{"formula": "rhombohedral BaLa2Pt", "sg": "R-3m", "xc": "PBEsol", "formation energy per atom [eV per atom]": -0.49}